Computed values

ordered Al0.5In0.5OCl (Pmm2) / r²SCAN+D3(BJ) / lowest optical phonon at the zone centre (negative if imaginary): 71.88 cm⁻¹
Ir3Mg (Imm2) / PET-OMat-S (machine-learned potential) / lowest optical phonon at the zone centre (negative if imaginary): 125.2 cm⁻¹
cadmium sulfide (R3m) / r²SCAN / lowest optical phonon at the zone centre (negative if imaginary): 29.56 cm⁻¹
indium monoselenide (C2/m) / PET-MAD-S 1.6+D3(BJ) (machine-learned potential) / lowest optical phonon at the zone centre (negative if imaginary): 58.42 cm⁻¹
CoMoN2 (P63mc) / GGA-PBEsol / lowest optical phonon at the zone centre (negative if imaginary): 62.16 cm⁻¹
Pb2S4SnZn (Pm) / GGA-PBEsol / lowest optical phonon at the zone centre (negative if imaginary): 18.41 cm⁻¹ / mean electronic relative permittivity: 8.712 / long-wavelength refractive index (mean over directions): 2.952
P2Ti2YZr (I4mm) / r²SCAN / lowest optical phonon at the zone centre (negative if imaginary): 149.9 cm⁻¹
Al3Ga3P2Sb4 (P3m1) / PET-MAD-S 1.6 (machine-learned potential) / lowest optical phonon at the zone centre (negative if imaginary): 32.43 cm⁻¹